First-principles data

Task: estimate the r2SCAN+D3(BJ)-ATM result for hexagonal ZnHf4InC2 (P-6m2).
Answer: volume per atom 17 Å³ per atom